Computed values

InGaZnO4 in the amorphous phase, O atom (neighbours In at 2.13 Å (which has 5 O), Ga at 2.17 Å (5 O), In at 2.21 Å (5 O), In at 2.25 Å (6 O); 2.35 Å from the defect) at an O vacancy (charge +2; the missing O was bonded to 3 In and 1 Zn; nearest metals In at 2.2 Å, In at 2.4 Å, Zn at 2.5 Å, In at 2.5 Å and Zn at 3.1 Å)
functional: LAK on r²SCAN geometries
remark: such values missed their lab check; a learned potential made the glass
quadrupole coupling C_Q of ¹⁷O: 3.61 MHz
field-gradient asymmetry η: 0.54